Calculated properties

ordered Mg$_{0.8}$Cd$_{0.2}$O (space group Immm, no. 71) was studied in LDA (remark: without LO-TO splitting), where its highest optical phonon frequency at Γ equals 627 cm⁻¹.
Within MACE-MPA-0 (machine-learned potential), anti-NiAs-type RhB is found to have a ΔE$_f$ of -0.4 eV/atom.
The (100) surface of SnSi3 (space group Pmn21) (4.0 Å film, hydrogen-capped) was studied in rVV10, where its ionization potential equals 5.1 eV.
PtPdGeSi (space group Pm, no. 6) was studied in PET-OMat-S (machine-learned potential), where its shear modulus (VRH average) equals 52.44 GPa, its isotropic Young's modulus in the Voigt–Reuss–Hill (VRH) scheme equals 139.8 GPa and its Poisson's ratio ν$_H$ in the Hill approximation equals 0.333.
Within GGA-PBEsol, a (10$\bar{1}$0) slab of AuZnGa (space group P$\bar{6}$2m, no. 189) (18.8 Å thin film) is found to have a surface formation energy of 1.0 J/m².
Within GGA-PBE, a (0001) slab of hexagonal close-packed Ru (12.9 Å thin film) is found to have a surface formation energy of 2.6 J/m².
Within HSE06@PBE, neutral antisite zinc on the tellurium sublattice (ZnTe) (next to 3 Mg and 1 Zn) in ordered Mg$_{0.5}$Zn$_{0.5}$Te (space group Pmn2$_1$, no. 31) (32-atom simulation cell) is found to have a calculated HOMO-LUMO energy gap ΔE$_{HL}$ of 1.350 eV.
A (11$\bar{2}$0) slab of LiAlS$_2$ (space group R3m, no. 160) (5.7 Å thin film) was studied in GGA-PBE, where its conduction band minimum below the vacuum level equals 4.1 eV.